crystal & system & functional & remark & result \\
\hline
low-density amorphous structure of InGaZnO$_{4}$ at 4.75 grams per cubic centimetre & O atom (neighbours Ga at 1.82 Å (which has 4 O), In at 2.05 Å (4 O), Zn at 2.17 Å (4 O); 3.08 Å from the defect) at an O vacancy holding one H (charge +1; as H on metal; the missing O was bonded to 2 In and 1 Ga; nearest metals Ga at 1.7 Å, In at 2.1 Å, Zn at 3.3 Å, In at 3.4 Å and In at 3.6 Å) & LAK ΔSCF on r²SCAN geometries & not checked against measurements; a learned potential made the glass; includes a lasting rearrangement of the glass; without the cell's charged background, about 0.2 eV higher per unit of positive charge & O 1s core-level binding energy shift relative to the O average in the defect-free film -0.10 eV \\
a-In-Zn-O (cation ratio In:Zn = 5:1) & O atom (neighbours In at 2.02 Å (which has 5 O), In at 2.09 Å (5 O), In at 2.10 Å (3 O); 2.88 Å from the defect) at an O vacancy (charge 0; the missing O was bonded to 1 In and 2 Zn; nearest metals In at 1.7 Å, Zn at 1.7 Å, Zn at 2.6 Å, In at 3.5 Å and In at 3.6 Å) & LAK ΔSCF on r²SCAN geometries & not checked against measurements; a learned potential made the glass & O 1s core-level binding energy shift relative to the O average in the defect-free film 0.05 eV \\
CH$_{3}$-functionalized a-SiO$_{2}$ with 4.1 Si-CH$_{3}$ sites per nm² & O atom (in a molecule with no bond to the surface; bonded to C and Hf) of intact adsorbed Hf(MeCp)2Me(OMe), adsorbate coverage of 0.69 per nm² & HSE06 ΔSCF on r²SCAN+rVV10 geometries & not checked against measurements; one small patch, and a learned potential made the glass & core-level O 1s binding-energy shift (relative to O bonded to C and Hf in gaseous Hf(MeCp)2Me(OMe)) -0.77 eV \\
(110) silicon with HfO$_{2}$ over an interlayer of SiO$_{2}$ & O atom (bonded to 1 Si at 1.63 Å and 2 Hf at 2.20 to 2.26 Å; 2.9 Å from the defect's centre; 0.4 Å into the amorphous SiO2 from the SiO2/HfO2 interface nearest the channel's lower face) at interstitial O (charge -2; 0.8 Å into the amorphous HfO2 from the SiO2/HfO2 interface nearest the channel's lower face) in a stack & r²SCAN ΔSCF on HSE06 geometries & atoms' shifts narrowly missed their lab check; one small model of the interface; includes a wider rearrangement of the stack & change in the same atom's O 1s binding energy on introducing the defect -0.96 eV \\